When MoGdO4F in P2_1/c is calculated with r2SCAN, the mean Gd Bader volume is 13.9 Å^3, the mean Mo Bader volume is 10.3 Å^3, the mean O Bader volume is 15.5 Å^3 and the mean F Bader volume is 14.4 Å^3.